revTPSS predicts that monoclinic Cd<sub>3</sub>AlGaSnO<sub>8</sub> [Cm] (remark: doubtful: it includes the strain energy of another functional's geometry) has an energy of mixing from Cd3Ga2SnO8 and Cd3Al2SnO8 in the Cm structure of 2.878 meV/atom.